Relaxed structures from a DFT study of CH3CN adsorbed on Al/Co-terminated CoAl(110) precovered with 14.3 Al per nm²

They can include metastable forms and reference structures, such as a clean host or a free molecule. Learned potentials proposed many of the starting structures, and made any amorphous part.

A slab (Al45C2Co32H3N), relaxed in rev-vdW-DF2 with the first 32 atoms held:
83
Lattice="9.8332 0 0 -3.2777 9.2708 0 0 0 27.5" pbc="T T F"
Al 0 0 6
Co 2.458 0 6
Al 4.917 0 6
Co 7.375 0 6
Co -0.819 2.318 6
Al 1.639 2.318 6
Co 4.097 2.318 6
Al 6.555 2.318 6
Al -1.639 4.635 6
Co 0.819 4.635 6
Al 3.278 4.635 6
Co 5.736 4.635 6
Co -2.458 6.953 6
Al 0 6.953 6
Co 2.458 6.953 6
Al 4.917 6.953 6
Co 0.819 1.159 8.007
Al 3.278 1.159 8.007
Co 5.736 1.159 8.007
Al 8.194 1.159 8.007
Al 0 3.477 8.007
Co 2.458 3.477 8.007
Al 4.917 3.477 8.007
Co 7.375 3.477 8.007
Co -0.819 5.794 8.007
Al 1.639 5.794 8.007
Co 4.097 5.794 8.007
Al 6.555 5.794 8.007
Al -1.639 8.112 8.007
Co 0.819 8.112 8.007
Al 3.278 8.112 8.007
Co 5.736 8.112 8.007
Co 7.371 0 10.005
Al 1.643 2.328 10.021
Co 4.092 2.322 10.007
Al 6.56 2.325 10.007
Co 9.011 2.319 9.991
Al -1.636 4.639 10.011
Co 0.832 4.641 10.012
Co 5.74 4.644 10.007
Co -2.456 6.949 10.014
Co 2.46 6.948 10.024
Al 4.908 6.946 10.042
Al -0.002 6.95 10.028
Co -0.828 9.263 9.991
Al 1.637 9.263 10.007
Al 6.547 9.265 9.984
Al 3.281 4.639 10.059
Co 0.78 1.128 11.967
Al 3.246 1.118 11.973
Co 5.724 1.167 12.005
Al 8.18 1.181 12.03
Al -0.002 3.486 11.974
Al 4.925 3.501 11.976
Co 7.399 3.502 12.045
Al 1.655 5.788 12.031
Al 6.552 5.814 12.037
Al -1.639 8.104 12.043
Co 0.816 8.115 12.044
Al 3.301 8.117 12.043
Co 5.763 8.154 12.021
Co -0.836 5.78 12.078
Co 2.478 3.425 12.182
Co 4.116 5.803 12.151
Al 5.036 0.031 14.005
Al 1.257 2.192 13.976
Al 6.476 2.329 13.988
Al 0.016 6.859 14.039
Al 9.752 0.031 14.083
Al 8.191 4.594 14.116
Al 5.102 7.16 14.069
Al 3.844 2.444 14.365
Al 2.212 4.579 14.46
Al 5.186 4.691 14.505
Al 2.652 7.032 14.788
Al -0.766 9.219 14.812
N 0.721 3.607 15.061
Al 8.477 1.974 15.489
C -0.464 3.761 15.773
H 0.06 5.574 16.873
C -0.417 4.592 17.04
H -1.426 4.767 17.442
H 0.177 4.069 17.81

A slab (Al45C2Co32H3N), relaxed in rev-vdW-DF2 with the first 32 atoms held:
83
Lattice="9.8332 0 0 -3.2777 9.2708 0 0 0 27.5" pbc="T T F"
Al 0 0 6
Co 2.458 0 6
Al 4.917 0 6
Co 7.375 0 6
Co -0.819 2.318 6
Al 1.639 2.318 6
Co 4.097 2.318 6
Al 6.555 2.318 6
Al -1.639 4.635 6
Co 0.819 4.635 6
Al 3.278 4.635 6
Co 5.736 4.635 6
Co -2.458 6.953 6
Al 0 6.953 6
Co 2.458 6.953 6
Al 4.917 6.953 6
Co 0.819 1.159 8.007
Al 3.278 1.159 8.007
Co 5.736 1.159 8.007
Al 8.194 1.159 8.007
Al 0 3.477 8.007
Co 2.458 3.477 8.007
Al 4.917 3.477 8.007
Co 7.375 3.477 8.007
Co -0.819 5.794 8.007
Al 1.639 5.794 8.007
Co 4.097 5.794 8.007
Al 6.555 5.794 8.007
Al -1.639 8.112 8.007
Co 0.819 8.112 8.007
Al 3.278 8.112 8.007
Co 5.736 8.112 8.007
Al 0.006 0.001 9.991
Co 2.465 -0.001 10.009
Al 4.92 0 10.043
Al 1.633 2.314 9.996
Co 4.095 2.315 10.015
Al 6.545 2.306 10.019
Co 9.005 2.321 9.991
Co 0.814 4.644 9.997
Al 3.282 4.647 10.031
Co 5.729 4.63 10.015
Al 8.19 4.637 10.007
Al 4.913 6.944 10.029
Co -2.448 6.954 9.998
Al 0.008 6.965 10.02
Co 2.465 6.96 10.027
Co 4.094 9.261 10.015
Co 0.826 1.132 12
Al 3.276 1.153 12.031
Al 8.206 1.168 11.987
Al -0.024 3.478 12.001
Co 2.41 3.461 11.992
Al 4.889 3.467 12.023
Co 7.352 3.474 12.026
Co -0.816 5.806 12.043
Al 1.635 5.795 12.007
Al 6.551 5.829 11.977
Al -1.637 8.09 12.038
Co 5.77 8.152 12.01
Co 5.745 1.156 12.116
Co 0.811 8.123 12.101
Al 3.316 8.099 12.057
Co 4.12 5.788 12.167
Al 8.078 4.737 13.904
Al -0.028 0.11 14.042
Al 1.525 2.341 13.995
Al 2.93 4.544 14.046
Al 6.772 2.186 14.098
Al 0.101 6.8 14.099
Al 5.247 7.128 14.09
Al 1.872 9.154 14.119
Al 5.524 4.604 14.548
Al 4.137 2.242 14.635
Al -0.736 9.254 14.672
Al 2.843 6.9 14.896
Al -0.74 2.555 15.337
N -0.725 4.432 15.495
C -0.134 5.577 15.756
C 0.379 5.818 17.148
H 0.968 6.743 17.229
H 0.988 4.96 17.484
H -0.482 5.896 17.835

A slab (Al45C2Co32H3N), relaxed in rev-vdW-DF2 with the first 32 atoms held:
83
Lattice="9.8332 0 0 -3.2777 9.2708 0 0 0 27.5" pbc="T T F"
Al 0 0 6
Co 2.458 0 6
Al 4.917 0 6
Co 7.375 0 6
Co -0.819 2.318 6
Al 1.639 2.318 6
Co 4.097 2.318 6
Al 6.555 2.318 6
Al -1.639 4.635 6
Co 0.819 4.635 6
Al 3.278 4.635 6
Co 5.736 4.635 6
Co -2.458 6.953 6
Al 0 6.953 6
Co 2.458 6.953 6
Al 4.917 6.953 6
Co 0.819 1.159 8.007
Al 3.278 1.159 8.007
Co 5.736 1.159 8.007
Al 8.194 1.159 8.007
Al 0 3.477 8.007
Co 2.458 3.477 8.007
Al 4.917 3.477 8.007
Co 7.375 3.477 8.007
Co -0.819 5.794 8.007
Al 1.639 5.794 8.007
Co 4.097 5.794 8.007
Al 6.555 5.794 8.007
Al -1.639 8.112 8.007
Co 0.819 8.112 8.007
Al 3.278 8.112 8.007
Co 5.736 8.112 8.007
Al 1.644 2.321 10.02
Co 4.089 2.326 10.011
Al 6.561 2.323 9.998
Co 9.014 2.308 9.985
Al -1.637 4.642 9.999
Co 0.834 4.646 10.001
Co 5.74 4.646 10.005
Co 2.46 6.948 10.027
Al 4.909 6.944 10.044
Co 7.375 6.949 10.017
Al 0 6.956 10.025
Co -0.827 9.265 10.002
Al 1.638 9.265 10.012
Co 4.098 9.269 10.011
Al 6.55 9.263 9.998
Al 3.28 4.639 10.058
Al 0.006 3.474 11.917
Co 0.786 1.13 12.01
Al 3.253 1.126 11.982
Co 5.737 1.187 11.998
Al 8.184 1.171 12.049
Al 4.924 3.51 11.972
Co 7.396 3.499 12.009
Al 1.643 5.793 12.028
Al 6.551 5.804 12.05
Al -1.631 8.098 12.039
Al 3.295 8.115 12.038
Co 5.761 8.131 12.039
Co -0.829 5.776 12.071
Co 0.821 8.119 12.06
Co 2.459 3.431 12.197
Co 4.106 5.789 12.165
Al 5.077 0.074 13.992
Al 1.216 2.28 14.02
Al 6.481 2.406 13.984
Al -1.451 4.494 14.026
Al 0.018 6.857 14.052
Al 4.993 7.167 14.084
Al 6.568 9.204 14.076
Al 3.86 2.424 14.359
Al 2.374 4.632 14.399
Al 5.168 4.704 14.597
Al -0.727 9.266 14.763
Al 2.552 7.123 14.954
N -0.296 3.44 15.17
Al 8.531 1.839 15.344
C 1.035 3.646 15.584
C 1.299 3.457 17.051
H 2.375 3.446 17.282
H 0.847 2.516 17.427
H 0.833 4.284 17.62

A slab (Al45C2Co32H3N), relaxed in rev-vdW-DF2 with the first 32 atoms held:
83
Lattice="9.8332 0 0 -3.2777 9.2708 0 0 0 27.5" pbc="T T F"
Al 0 0 6
Co 2.458 0 6
Al 4.917 0 6
Co 7.375 0 6
Co -0.819 2.318 6
Al 1.639 2.318 6
Co 4.097 2.318 6
Al 6.555 2.318 6
Al -1.639 4.635 6
Co 0.819 4.635 6
Al 3.278 4.635 6
Co 5.736 4.635 6
Co -2.458 6.953 6
Al 0 6.953 6
Co 2.458 6.953 6
Al 4.917 6.953 6
Co 0.819 1.159 8.007
Al 3.278 1.159 8.007
Co 5.736 1.159 8.007
Al 8.194 1.159 8.007
Al 0 3.477 8.007
Co 2.458 3.477 8.007
Al 4.917 3.477 8.007
Co 7.375 3.477 8.007
Co -0.819 5.794 8.007
Al 1.639 5.794 8.007
Co 4.097 5.794 8.007
Al 6.555 5.794 8.007
Al -1.639 8.112 8.007
Co 0.819 8.112 8.007
Al 3.278 8.112 8.007
Co 5.736 8.112 8.007
Al 9.829 0.003 10.004
Al 1.628 2.32 9.997
Co 4.1 2.321 9.99
Al 6.562 2.324 10.024
Co 9.005 2.325 10.023
Co 0.812 4.639 10.015
Al 3.282 4.644 10.025
Co 5.734 4.633 10.025
Al 8.188 4.633 10.035
Co 2.468 6.948 10.023
Al 4.917 6.946 10.035
Co -2.458 6.953 10.005
Al 0.004 6.95 10.004
Co -0.821 9.269 9.976
Al 1.645 9.261 9.997
Co 4.103 9.265 10.015
Al 3.268 1.145 11.961
Co 5.734 1.133 11.991
Co 0.804 1.167 12.002
Al 4.889 3.437 12.046
Co 2.435 3.466 11.992
Co -0.816 5.828 12.041
Al 6.571 5.816 12.043
Al -1.618 8.141 11.996
Co 0.833 8.1 12.002
Co 5.767 8.126 12.042
Al 8.192 1.151 12.064
Al -0.003 3.493 12.075
Co 7.351 3.485 12.104
Al 1.632 5.789 12.064
Co 4.114 5.774 12.104
Al 3.294 8.114 12.074
Al 4.779 0.074 13.985
Al 1.756 2.211 13.985
Al 6.521 2.097 14.054
Al 3.082 4.529 14.054
Al -1.518 4.759 14.081
Al -0.091 7.04 14.052
Al 4.993 7.108 14.081
Al -3.165 9.214 14.052
Al 5.716 4.606 14.55
Al -0.812 2.347 14.778
Al 2.484 6.969 14.777
Al 4.119 2.346 15.479
Al -0.898 9.158 15.47
N 2.859 0.559 17.146
C 3.584 1.58 17.324
C 3.978 2.123 18.668
H 5.076 2.138 18.752
H 3.644 3.169 18.757
H 3.549 1.524 19.484

A slab (Al45C2Co32H3N), relaxed in rev-vdW-DF2 with the first 32 atoms held:
83
Lattice="9.8332 0 0 -3.2777 9.2708 0 0 0 27.5" pbc="T T F"
Al 0 0 6
Co 2.458 0 6
Al 4.917 0 6
Co 7.375 0 6
Co -0.819 2.318 6
Al 1.639 2.318 6
Co 4.097 2.318 6
Al 6.555 2.318 6
Al -1.639 4.635 6
Co 0.819 4.635 6
Al 3.278 4.635 6
Co 5.736 4.635 6
Co -2.458 6.953 6
Al 0 6.953 6
Co 2.458 6.953 6
Al 4.917 6.953 6
Co 0.819 1.159 8.007
Al 3.278 1.159 8.007
Co 5.736 1.159 8.007
Al 8.194 1.159 8.007
Al 0 3.477 8.007
Co 2.458 3.477 8.007
Al 4.917 3.477 8.007
Co 7.375 3.477 8.007
Co -0.819 5.794 8.007
Al 1.639 5.794 8.007
Co 4.097 5.794 8.007
Al 6.555 5.794 8.007
Al -1.639 8.112 8.007
Co 0.819 8.112 8.007
Al 3.278 8.112 8.007
Co 5.736 8.112 8.007
Co -0.817 2.317 9.991
Al 1.634 2.31 10.008
Co 4.102 2.314 10.008
Al 6.55 2.308 10.02
Al -1.631 4.642 9.984
Co 0.823 4.636 10.006
Al 3.28 4.644 10.008
Co 5.744 4.644 9.991
Co -2.461 6.957 10.014
Al 0.008 6.961 10.042
Co 2.456 6.958 10.024
Al 4.918 6.956 10.028
Co -0.824 9.262 10.007
Co 4.084 9.265 10.012
Al 6.553 9.267 10.011
Al 1.635 9.268 10.059
Co 0.794 1.134 12.045
Al 3.268 1.134 11.976
Al 8.195 1.15 11.974
Al 0.014 3.455 12.031
Co 2.47 3.468 12.006
Al 4.948 3.518 11.973
Co 7.414 3.508 11.966
Co -0.847 5.753 12.021
Al 1.615 5.79 12.043
Co 4.1 5.792 12.045
Al 6.555 5.803 12.044
Al -1.636 8.093 12.037
Al 3.261 8.119 12.032
Co 5.752 8.127 12.077
Co 5.715 1.211 12.182
Co 0.8 8.103 12.152
Al 1.717 2.304 13.989
Al 6.934 2.444 13.975
Al 3.156 4.605 14.007
Al 4.901 7.05 14.04
Al 0.003 0.042 14.117
Al -1.559 4.605 14.083
Al -0.186 6.746 14.069
Al 4.348 2.194 14.364
Al 5.979 0.058 14.461
Al -0.266 9.215 14.507
Al 5.681 4.689 14.813
Al 2.264 6.875 14.79
N 7.469 1.031 15.064
Al -0.283 2.662 15.488
C 8.655 0.876 15.774
H 4.854 8.335 16.871
C 8.606 0.046 17.041
H 6.336 9.146 17.449
H 8.005 0.569 17.807
